2H-Ag, +4.5% shear strain between [0001] and [11-20]
functional: PET-OMat-S (machine-learned potential)
remark: without LO-TO splitting
highest optical phonon frequency at Γ: 161 cm^-1

Mg2GaBiO6 (R3)
functional: r2SCAN meta-GGA
cell volume per atom: 11 A^3/atom

CrNbRuTa (P4mm)
functional: MACE-MPA-0 (machine-learned potential)
remark: without LO-TO splitting
highest optical phonon frequency at Γ: 244 cm^-1

Pb3CdSn2Te6 (Amm2)
functional: DFT-LDA
remark: doubtful: it includes the strain energy of another functional's geometry
E_f: -0.3 eV per atom

AgCuS4W (I222)
functional: vdW-DF3-opt1
E_f: -0.5 eV per atom

chalcopyrite ZnSiAs2 (I-42d), at 1.5 GPa
functional: r2SCAN meta-GGA
cell volume per atom: 21 A^3/atom

SbScSe (P4/nmm), +1.5% uniaxial strain along [001]
functional: r2SCAN meta-GGA
wavenumber of the lowest-lying optical phonon at the Brillouin zone centre (negative if imaginary): 48.11 cm^-1

Pd6SeTe3 (R3)
functional: GGA-PBEsol
DOS within ~0.2 eV of EF: 0.315 states/eV per atom

BaB2ZrS3O3 (P1)
functional: r2SCAN+D3(BJ)
remark: doubtful: it includes the strain energy of another functional's geometry
E_f: -2.3 eV per atom

As2S2Se2Sr (P1)
functional: PET-OMAD-S (machine-learned potential)
cell volume per atom: 27 A^3/atom

V2MoN3 (R32)
functional: r2SCAN meta-GGA
cell volume per atom: 9 A^3/atom

NbS8Ta2V (Pmm2)
functional: rVV10
DOS within ~0.4 eV of EF: 0.538 states/eV per atom
modulus of rigidity (Hill average): 24.99 GPa
Hill-averaged Young's modulus: 64.58 GPa
highest spin magnetic moment among all atomic sites: 1.113 μB
Poisson's ratio νH in the Hill approximation: 0.292

BaCu2S2 (P-3m1)
functional: PET-OMAD-S (machine-learned potential)
E_f: -0.9 eV per atom

Cs2Mg2S4Sr (C2/m), -0.8% biaxial strain in the (001) plane
functional: r2SCAN meta-GGA
wavenumber of the lowest-lying optical phonon at the Brillouin zone centre (negative if imaginary): 39.82 cm^-1

Cl4Fr2I2Mn (I4/mmm), +0.5% biaxial strain in the (001) plane
functional: GGA-PBEsol
highest spin magnetic moment among all atomic sites: 2.911 μB
strain-induced change in total energy: 0.124 meV atom⁻¹
avg. in-plane stress (+ = tension): 0.138 GPa

AgGaSe2 (R-3m)
functional: MACE-MPA-0 (machine-learned potential)
E_f: -0.3 eV per atom
observed: AgGaSe2 (I-42d): formation enthalpy -239.4 kJ/mol (298 K, EMF)

As4CdGaInSn (I-4)
functional: GGA-PBEsol
incompressibility: 58 GPa

XeF2 (I4/mmm), at 4 GPa
functional: HSE06+D3
cell volume per atom: 18 A^3/atom

SrGa4O7 (C2/c), +1.6% uniaxial strain along [001]
functional: HSE06 hybrid DFT
wavenumber of the lowest-lying optical phonon at the Brillouin zone centre (negative if imaginary): 77.36 cm^-1

K4SSe (P4/mmm)
functional: HSE06 hybrid DFT
calculated min. direct gap: 3.131 eV

CaZnO2 (Cmcm)
functional: rigid-ion Morse (force field)
cell volume per atom: 12 A^3/atom

zinc-blende BeS (F-43m), +2% biaxial strain in the (111) plane, other dimensions held
functional: r2SCAN meta-GGA
strain-induced change in total energy: 8.455 meV atom⁻¹
avg. in-plane stress (+ = tension): 4.624 GPa

In5PSb4 (R3m), +3% biaxial strain in the (0001) plane
functional: HISS
calculated min. direct gap: 0.221 eV
strain-induced change in total energy: 19.06 meV atom⁻¹
avg. in-plane stress (+ = tension): 2.994 GPa

C2NbSi (R3m)
functional: PET-OMAD-S (machine-learned potential)
incompressibility: 196 GPa